{"compound": "alpha-Co2SiO4", "system": "300 K", "method": "r²SCAN+U", "median free path (heat carriers) [nm]": 26, "median speed (heat carriers) [km/s]": 3.5, "median lifetime (heat carriers) [ps]": 7.7}
{"compound": "Sr2ZnSbP", "space_group": "Cmc21", "system": "300 K", "method": "r²SCAN+rVV10", "median free path (heat carriers) [nm]": 26, "median speed (heat carriers) [km/s]": 2.1, "median lifetime (heat carriers) [ps]": 12}
{"compound": "ordered Mg0.75Cd0.25O", "space_group": "Cmmm", "system": "300 K", "method": "r2SCAN", "median free path (heat carriers) [nm]": 23, "median speed (heat carriers) [km/s]": 3.8, "median lifetime (heat carriers) [ps]": 6.6}
{"compound": "SrCa2O3 (strontium calcium oxide)", "space_group": "P-3m1", "system": "600 K", "method": "r2SCAN", "median free path (heat carriers) [nm]": 13, "median speed (heat carriers) [km/s]": 3.7, "median lifetime (heat carriers) [ps]": 3.3}
{"compound": "KCoO2", "space_group": "P4/nmm", "system": "at 600 K", "method": "r²SCAN+U", "median free path (heat carriers) [nm]": 8.6, "median speed (heat carriers) [km/s]": 2.9, "median lifetime (heat carriers) [ps]": 2.7}
{"compound": "CoSbS3", "space_group": "Pnma", "system": "600 K", "method": "r2SCAN", "median free path (heat carriers) [nm]": 5.2, "median speed (heat carriers) [km/s]": 2.3, "median lifetime (heat carriers) [ps]": 2.4}
{"compound": "beta-HgCrO4", "system": "300 K", "method": "r2SCAN", "median free path (heat carriers) [nm]": 3.9, "median speed (heat carriers) [km/s]": 1.6, "median lifetime (heat carriers) [ps]": 2.7}
{"compound": "ilmenite-type TiSnO3", "system": "600 K", "method": "r²SCAN+rVV10", "median free path (heat carriers) [nm]": 64, "median speed (heat carriers) [km/s]": 3.0, "median lifetime (heat carriers) [ps]": 20}
{"compound": "NiTi4(PO4)6", "space_group": "R-3", "system": "at 600 K", "method": "r²SCAN+U", "median free path (heat carriers) [nm]": 8.6, "median speed (heat carriers) [km/s]": 3.5, "median lifetime (heat carriers) [ps]": 1.5}
{"compound": "BaGdCl5 (barium gadolinium chloride)", "space_group": "C2/c", "system": "300 K", "method": "r²SCAN+rVV10", "median free path (heat carriers) [nm]": 5.5, "median speed (heat carriers) [km/s]": 1.9, "median lifetime (heat carriers) [ps]": 2.8}
{"compound": "TiVO3 (titanium vanadium oxide)", "space_group": "R-3", "system": "300 K", "method": "r²SCAN+U", "median free path (heat carriers) [nm]": 60, "median speed (heat carriers) [km/s]": 4.1, "median lifetime (heat carriers) [ps]": 12}
{"compound": "α-PbO2-type GeO2", "space_group": "Pbcn", "system": "600 K", "method": "r2SCAN", "median free path (heat carriers) [nm]": 23, "median speed (heat carriers) [km/s]": 4.3, "median lifetime (heat carriers) [ps]": 5.0}